rev-vdW-DF2 run on AsSeCl (P3m1, no. 156), freestanding sheet, 2 layers (remark: doubtful) finished: ionization potential = 4.85 eV
r²SCAN+D3(BJ) run on Bi5SbS2Te7 (Cm, no. 8) finished: hole effective mass (harmonic mean over directions) = 0.304 m0